EDIP (force field) gives 3C-SiC (space group F-43m) (+2.4% uniaxial strain along [001], other dimensions held) a wavenumber of the lowest-lying optical phonon at the Brillouin zone centre (negative if imaginary) of 1058 cm^-1.
LDA predicts that HgS (space group P3221) (remark: doubtful: it relaxed to a cell whose proportions differ from the given one's by over 8%) has a wavenumber of the lowest-lying optical phonon at the Brillouin zone centre (negative if imaginary) of 44.05 cm^-1.
PBE gives rhombohedral LiF2H (space group R-3m) (+2% biaxial strain in the (0001) plane) a wavenumber of the lowest-lying optical phonon at the Brillouin zone centre (negative if imaginary) of 147.4 cm^-1, an average ε_∞ of 1.881, a direction-averaged n(0) of 1.372 and an optical anisotropy Δn (n_e − n_o) of 0.097. Experimentally, unstrained LiF2H (R-3m) has a refractive index of 1.408 (at 589 nm, greatest principal value).
GFN1-xTB (tight binding) gives cubic GeSi7 (space group P-43m) (-1% uniaxial strain along [111]) a wavenumber of the lowest-lying optical phonon at the Brillouin zone centre (negative if imaginary) of 98.01 cm^-1.
PET-OMat-S (machine-learned potential) predicts that Pb2HgS3 (space group Immm) has a wavenumber of the lowest-lying optical phonon at the Brillouin zone centre (negative if imaginary) of -49.01 cm^-1.
MACE-MPA-0 (machine-learned potential) gives orthorhombic Zn7S6Se (space group Imm2) a wavenumber of the lowest-lying optical phonon at the Brillouin zone centre (negative if imaginary) of 46.01 cm^-1.
PET-OMat-S (machine-learned potential) gives Ga3Al3Sb4As2 (space group Pmm2) a wavenumber of the lowest-lying optical phonon at the Brillouin zone centre (negative if imaginary) of 43.56 cm^-1.
PBE predicts that trigonal Cd4SeTe3 (space group P3m1) (+2% biaxial strain in the (0001) plane, other dimensions held) has a wavenumber of the lowest-lying optical phonon at the Brillouin zone centre (negative if imaginary) of 23.31 cm^-1.
rigid-ion Morse (force field) predicts that rhombohedral calcium zinc oxide CaZn3O4 (space group R3m) has a wavenumber of the lowest-lying optical phonon at the Brillouin zone centre (negative if imaginary) of 27.56 cm^-1.
PBE predicts that Rh2O3 (space group R-3c) (+3% biaxial strain in the (0001) plane) has a wavenumber of the lowest-lying optical phonon at the Brillouin zone centre (negative if imaginary) of 184.0 cm^-1.
GFN1-xTB (tight binding) predicts that β-tin Ge (space group I41/amd) has a wavenumber of the lowest-lying optical phonon at the Brillouin zone centre (negative if imaginary) of 76.36 cm^-1.
PET-OMat-S (machine-learned potential) predicts that tetragonal sodium copper cadmium telluride NaCuCdTe2 (space group P-4m2) has a wavenumber of the lowest-lying optical phonon at the Brillouin zone centre (negative if imaginary) of 31.34 cm^-1.
PBEsol gives trigonal CdSiCS (space group P3m1) a wavenumber of the lowest-lying optical phonon at the Brillouin zone centre (negative if imaginary) of 78.00 cm^-1.
LDA gives a two-dimensional crystal of Cd2AsI (on the lattice of Cd2AsBr) a wavenumber of the lowest-lying optical phonon at the Brillouin zone centre (negative if imaginary) of 32.74 cm^-1.
rev-vdW-DF2 predicts that hexagonal InBN2 (space group P-6m2) has a wavenumber of the lowest-lying optical phonon at the Brillouin zone centre (negative if imaginary) of -280.3 cm^-1.
PBEsol gives AuAg2Sn (space group Fm-3m) (on the lattice of LiAg2Sn) a wavenumber of the lowest-lying optical phonon at the Brillouin zone centre (negative if imaginary) of 99.48 cm^-1.